DFT results

rhombohedral CGeSn₂ (R3m) | PBE | atomic volume: 23 A^3/atom
monoclinic As₂O₇Zn₂ (C2/m), +1.5% equibiaxial strain in (100), other strain components zero | PET-OMat-S+D3(BJ) (machine-learned potential) | elastic strain energy: 4.605 meV atom⁻¹ | average in-plane normal stress (+ tensile, − compressive): 3.869 GPa
hexagonal CrLi₈O₆ (P6₃cm) | PBE+U | ΔHf: -2.2 eV/atom
trigonal As₅In₆Sb (P3m1), uniaxially strained by -1% along [0001] | PET-MAD-S 1.6+D3(BJ) (machine-learned potential) | atomic volume: 29 A^3/atom
monoclinic ordered Ge₁.₅Si₁.₅N₄ (Pm), uniaxially strained by -2.25% along [010] | PET-MAD-S 1.6 (machine-learned potential) | elastic strain energy: 8.164 meV atom⁻¹ | σ (uniaxial, tension positive): -10.49 GPa
hexagonal Al₃Sc₂Ta₂ (P6/mmm), (0001) in-plane biaxial strain of +0.5% | PBEsol | relative change in the (0001) interplanar spacing: -0.208 %
tetragonal Hg₂Se₂SnTe (I4/mmm) | LDA | electronic density of states near the Fermi level (within about 0.2 eV): 0.297 states/eV per atom
tetragonal O₂Zr (P4₂/nmc) | AM05 (remark: doubtful) | hole conductivity effective mass (directional harmonic mean): 1.514 m₀
tetragonal Ca₆GeO₂Sn (P4/mmm) | PBE+D3(BJ) | minimum optical phonon frequency ω_min at the Γ point (imaginary modes negative): 54.26 1/cm
trigonal ordered AlP₀.₅As₀.₅ (P3m1), at 1.5 GPa | GW (G₀W₀@PBEsol) | calculated Eg: 2.2 eV
Chevrel phase LiMo₆S₈ | GFN1-xTB (tight binding) | atomic volume: 18 A^3/atom
rhombohedral CdMnO₂ (R3̄m), (0001) in-plane biaxial strain of -2.4% | PBE (remark: doubtful) | electronic density of states near the Fermi level (within about 0.2 eV): 0.195 states/eV per atom | spin polarization near the Fermi level: 83.12 %